Calculated properties

Crystal & Method & Remark & ΔG$_{ads}$ (harmonic approximation, 200 °C, 10 Pa) [eV] & ΔG$_{ads}$ (harmonic approximation, 300 °C, 10 Pa) [eV] & ΔG$_{ads}$ (harmonic approximation, 400 °C, 10 Pa) [eV] \\
\hline
C2H4 adsorbed on Al/Cu-terminated η2-CuAl(001) (axes b < c < a) & r²SCAN+rVV10//rev-vdW-DF2 & the same calculation in rev-vdW-DF2 missed its lab check on binding energies & -0.15 & 0.10 & 0.35 \\